First-principles data

NbReS4, freestanding sheet, both in-plane lattice constants changed by +4.8% / SevenNet-0 (machine-learned potential) / energy relative to the unstrained cell: 48.72 meV/atom / mean in-plane stress, positive in tension: 4.748 N/m
SiO2 (P6222), +0.75% uniaxial strain along [1-100] / DFT-PBEsol / energy relative to the unstrained cell: 0.297 meV/atom / uniaxial stress, positive in tension: 0.948 GPa